First-principles data

| formula | space group | case | expt. | functional | remark | specific surface energy [J/m2] |
|---|---|---|---|---|---|---|
| (1 1 0) NiPt₂Fe surface | Pmmm | 4.3 Å film | - | DFT (PBEsol) | - | 2.02 |
| (1 0 0) Mo₃Nb₂ surface | C2/m | 6.5 Å film | - | DFT (PBEsol) | - | 3.37 |
| ThGe₂ (thorium digermanide) | Cmcm | (0 0 1) surface, 9.9 Å film | - | r2SCAN+SOC | doubtful: it includes the strain energy of another functional's geometry | 1.05 |
| (0 0 1) rock-salt titanium nitride surface | Fm-3m | 19.1 Å film | - | rev-vdW-DF2 | doubtful: it includes the strain energy of another functional's geometry | 1.67 |
| (0 1 0) HfK₄CS₆ surface | Imm2 | 11.3 Å film | - | DFT (LDA) | doubtful: it includes the strain energy of another functional's geometry | 0.25 |
| B33 ZrNi | Cmcm | (001) surface, 4.1 Å film | - | DFT (PBE) | - | 1.78 |
| IrSi (iridium monosilicide) | P2₁3 | (0 0 1) surface, 7.1 Å film | - | DFT (r2SCAN) | - | 1.40 |
| WGeSi | I4mm | (110) surface, 11.5 Å film | - | MACE-MPA-0 (machine-learned potential) | - | 1.50 |
| TaNb2CN2 | Imm2 | (010) surface, 4.4 Å film | - | DFT (r2SCAN) | doubtful: it includes the strain energy of another functional's geometry | 1.16 |
| ZrTiGe2Si2 | F222 | (110) surface, 11.0 Å film | - | rev-vdW-DF2 | doubtful: it includes the strain energy of another functional's geometry | 1.95 |
| (0 1 0) InSb₃Se₂Te₄ surface | Cm | 4.2 Å film | - | DFT (PBE) | - | 0.12 |
| YAuPb | F-43m | (110) surface, 14.3 Å film | - | revPBE | doubtful: it includes the strain energy of another functional's geometry | 0.86 |
| (1 1 0) ordered GaP₀.₅As₀.₅ surface | Pmc2₁ | 6.9 Å film | - | RPBE | doubtful: it includes the strain energy of another functional's geometry | 0.46 |
| CoCu | P-3m1 | (10-10) surface, 8.6 Å film | - | DFT (PBEsol) | - | 2.17 |
| stishovite (silica) | - | (0 0 1) surface, 6.7 Å film | SiO2 (phase not stated): mean surface energy 0.3 J/m² | DFT (PBEsol) | - | 3.02 |
| hcp Co | P63/mmc | (0001) surface, 6.0 Å film | Co (β (HCP), P63/mmc): mean surface energy 2.1 J/m² | LDA (VWN) | doubtful: it includes the strain energy of another functional's geometry | 2.79 |